DFT results

| Compound | Symmetry | Method | Remark | Result |
|---|---|---|---|---|
| CsLiGa2S4 | I-4 | DFT (PBEsol) | doubtful: the cell is unstable against strain in DFT | elastic constant C11 56.18 GPa; elastic constant C12 25.60 GPa; elastic constant C13 25.49 GPa; elastic constant C33 35.33 GPa; elastic constant C44 -116.7 GPa |
| LiBrF$_{2}$ | R$\bar{3}$m | PET-MAD-S 1.6 (machine-learned potential) | doubtful: the cell is unstable against strain in DFT | elastic constant C11 40.79 GPa; elastic constant C12 23.20 GPa; elastic constant C13 20.80 GPa; elastic constant C33 139.8 GPa; elastic constant C44 -14.11 GPa |
| Ta3Hg | Pm-3n | SevenNet-l3i5 (machine-learned potential) | - | elastic constant C11 282.1 GPa; elastic constant C12 129.1 GPa; elastic constant C44 -1.86 GPa |
| InSnSb | F$\bar{4}$3m | DFT-LDA | doubtful: the cell is unstable against strain in DFT | elastic constant C11 39.90 GPa; elastic constant C12 43.84 GPa; elastic constant C44 -13.56 GPa |
| AgCoPd2As2 | P-4m2 | PET-OMat-S (machine-learned potential) | doubtful: the cell is unstable against strain in DFT | elastic constant C11 137.1 GPa; elastic constant C12 115.3 GPa; elastic constant C13 106.7 GPa; elastic constant C33 212.6 GPa; elastic constant C44 -49.63 GPa |
| NaPbSb | F$\bar{4}$3m | DFT (PBEsol) | - | elastic constant C11 38.71 GPa; elastic constant C12 26.56 GPa; elastic constant C44 -4.33 GPa |
| MgHg$_{4}$O$_{5}$ | I$\bar{4}$ | DFT (PBEsol) | doubtful: the cell is unstable against strain in DFT | elastic constant C11 102.0 GPa; elastic constant C12 94.64 GPa; elastic constant C13 96.82 GPa; elastic constant C33 108.3 GPa; elastic constant C44 -12.29 GPa |
| CaInFeF6 | P3m1 | SevenNet-0 (machine-learned potential) | - | elastic constant C11 50.15 GPa; elastic constant C12 22.47 GPa; elastic constant C13 11.68 GPa; elastic constant C33 22.32 GPa; elastic constant C44 -1399 GPa |
| Zn$_{3}$Si$_{5}$ | R$\bar{3}$m | MACE-MPA-0 (machine-learned potential) | - | elastic constant C11 80.31 GPa; elastic constant C12 59.22 GPa; elastic constant C13 74.15 GPa; elastic constant C33 112.0 GPa; elastic constant C44 44.88 GPa |
| Sc$_{2}$CuSn | F$\bar{4}$3m | PET-MAD-S 1.6 (machine-learned potential) | doubtful: the cell is unstable against strain in DFT | elastic constant C11 48.81 GPa; elastic constant C12 95.59 GPa; elastic constant C44 -20.14 GPa |
| Ba2RuBO6 | Fm-3m | DFT (PBEsol) | not the ground state; doubtful | elastic constant C11 -2076 GPa; elastic constant C12 1306 GPa; elastic constant C44 147.3 GPa |
| CsNbCl$_{6}$ | R$\bar{3}$m | DFT (PBEsol) | - | elastic constant C11 17.19 GPa; elastic constant C12 6.98 GPa; elastic constant C13 2.40 GPa; elastic constant C33 20.45 GPa; elastic constant C44 -0.95 GPa |
| In$_{2}$Al$_{3}$N$_{2}$Sb$_{3}$ | R3m | PET-OMat-S (machine-learned potential) | - | elastic constant C11 -213.3 GPa; elastic constant C12 300.8 GPa; elastic constant C13 49.09 GPa; elastic constant C33 117.5 GPa; elastic constant C44 11.79 GPa |
| Cu2AuZn3 | P4/mmm | PET-OMAD-S (machine-learned potential) | doubtful: it relaxed to a cell whose proportions differ from the given one's by over 8% | elastic constant C11 125.5 GPa; elastic constant C12 127.5 GPa; elastic constant C13 119.4 GPa; elastic constant C33 147.4 GPa; elastic constant C44 74.05 GPa |
| Pd$_{2}$Co$_{3}$In$_{3}$ | P$\bar{6}$2m | PET-OMat-S (machine-learned potential) | - | elastic constant C11 95.05 GPa; elastic constant C12 146.7 GPa; elastic constant C13 87.11 GPa; elastic constant C33 112.5 GPa; elastic constant C44 35.65 GPa |
| HfInSe2 | R-3m | SevenNet-l3i5 (machine-learned potential) | - | elastic constant C11 59.26 GPa; elastic constant C12 22.37 GPa; elastic constant C13 7.31 GPa; elastic constant C33 88.25 GPa; elastic constant C44 -9.95 GPa |